DFT results

Crystal  Symmetry  System  Functional  Remark  Result
Cd<sub>3</sub>Zn<sub>3</sub>Se<sub>5</sub>Te  P3m1  -  MS-PBEl  -  hole effective mass (harmonic mean over directions) 0.283 m_e
RuO<sub>4</sub>  C2/c  -  TASK  doubtful  hole effective mass (harmonic mean over directions) 5.045 m_e
Ta<sub>3</sub>NbO<sub>10</sub>  Cm  -  PBEsol  doubtful  hole effective mass (harmonic mean over directions) 2.154 m_e
CsH<sub>5</sub>P<sub>2</sub>O<sub>8</sub>  P-1  -  PBEsol  doubtful  hole effective mass (harmonic mean over directions) 8.418 m_e
ScHSSe  Cmc2<sub>1</sub>  -  rev-vdW-DF2  -  hole effective mass (harmonic mean over directions) 0.481 m_e; median of the optical transition energies 4.439 eV
Pb3Mg2S5  C2/m  -  N12  -  hole effective mass (harmonic mean over directions) 0.295 m_e
C<sub>2</sub>H<sub>6</sub>Zn  P2<sub>1</sub>/c  -  HSE06+D3  doubtful  hole effective mass (harmonic mean over directions) 2.779 m_e
Li<sub>2</sub>HgSiS<sub>3</sub>Se  Cc  -  r2SCAN  doubtful  hole effective mass (harmonic mean over directions) 0.811 m_e
Sc<sub>4</sub>In<sub>3</sub>N<sub>7</sub>  I4/mmm  -  PBEsol  -  hole effective mass (harmonic mean over directions) 0.485 m_e
C14H12O8S4  P-1  +2.4% uniaxial strain along [100]  r2SCAN  -  hole effective mass (harmonic mean over directions) 2.249 m_e
SnZnSi<sub>2</sub>O<sub>6</sub>  R3  -  rev-vdW-DF2  -  hole effective mass (harmonic mean over directions) 0.991 m_e; median of the optical transition energies 7.745 eV
ZrSn<sub>2</sub>S<sub>4</sub>Se<sub>2</sub>  Cm  -  rev-vdW-DF2  doubtful: the gap is so narrow that the bands may be inverted  hole effective mass (harmonic mean over directions) 0.434 m_e
Ga3Al2P4Sb  Cm  -  PBEsol  doubtful  hole effective mass (harmonic mean over directions) 0.279 m_e
InGa<sub>5</sub>P<sub>2</sub>As<sub>4</sub>  Pm  biaxial ε<sub>∥</sub> = +1.2%, (001) plane  PBEsol  -  hole effective mass (harmonic mean over directions) 0.134 m_e; E<sub>strained</sub> − E<sub>unstrained</sub> 3.141 meV per atom; average of the two in-plane principal stresses (tension taken as positive) 1.815 GPa
SrZrTeO<sub>6</sub>  P312  at 3 gigapascals  LDA  -  hole effective mass (harmonic mean over directions) 5.205 m_e
CaSiCl<sub>6</sub>  Fm-3m  -  TASK  doubtful  hole effective mass (harmonic mean over directions) 1.918 m_e
2H-ScCuO2  P63/mmc  -  HLE17  doubtful  hole effective mass (harmonic mean over directions) 6.416 m_e
C6H5NO3  P21/m  at 1 GPa  vdW-DF3-opt1  -  hole effective mass (harmonic mean over directions) 2.445 m_e
NaInAsH  P6<sub>3</sub>mc  -  EV93  -  hole effective mass (harmonic mean over directions) 0.300 m_e
ZnAc2O4  I4/mmm  -0.5% biaxial strain in the (001) plane  AK13  -  hole effective mass (harmonic mean over directions) 0.760 m_e
BaBi2O6  P-31m  at 7.5 GPa  PBEsol  doubtful  hole effective mass (harmonic mean over directions) 1.674 m_e
Sc<sub>3</sub>IrO<sub>6</sub>  R-3  biaxial ε<sub>∥</sub> = +0.5%, (0001) plane  PBEsol  -  hole effective mass (harmonic mean over directions) 2.369 m_e; E<sub>strained</sub> − E<sub>unstrained</sub> 0.310 meV per atom; average of the two in-plane principal stresses (tension taken as positive) 0.978 GPa
C<sub>4</sub>H<sub>6</sub>N<sub>4</sub>O<sub>3</sub>Se<sub>2</sub>  P-1  keeping the C<sub>4</sub>H<sub>6</sub>N<sub>4</sub>O<sub>3</sub>S<sub>2</sub> lattice  r²SCAN+D3(BJ)  -  hole effective mass (harmonic mean over directions) 3.942 m_e
Mg<sub>4</sub>CdHgTe<sub>6</sub>  P1  -  r2SCAN  -  hole effective mass (harmonic mean over directions) 0.365 m_e
WTe2  P-6m2  -1.5% biaxial strain in the (0001) plane, other dimensions held  TASK  -  hole effective mass (harmonic mean over directions) 0.600 m_e
Ga3Al5P7As  R3m  +0.75% biaxial strain in the (0001) plane  r2SCAN  -  hole effective mass (harmonic mean over directions) 0.343 m_e; E<sub>strained</sub> − E<sub>unstrained</sub> 1.363 meV per atom; average of the two in-plane principal stresses (tension taken as positive) 1.462 GPa
CsBiSSe  R3m  biaxial ε<sub>∥</sub> = +1.6%, (0001) plane  LDA  -  hole effective mass (harmonic mean over directions) 0.689 m_e; E<sub>strained</sub> − E<sub>unstrained</sub> 3.013 meV per atom; average of the two in-plane principal stresses (tension taken as positive) 1.003 GPa
Ba3SrGe2O6  P-3m1  -  rev-vdW-DF2  -  hole effective mass (harmonic mean over directions) 0.965 m_e
triclinic H₂AlCl₅  P1  -  LDA  doubtful  hole effective mass (harmonic mean over directions) 6.589 m_e
Ag4CuCl5  R3m  -  r2SCAN  -  hole effective mass (harmonic mean over directions) 1.542 m_e
Pb3WO6  Fm-3m  at 3 GPa  mBJ  -  hole effective mass (harmonic mean over directions) 0.321 m_e
BaPb<sub>5</sub>O<sub>6</sub>  C2/m  -  PBEsol  doubtful  hole effective mass (harmonic mean over directions) 0.637 m_e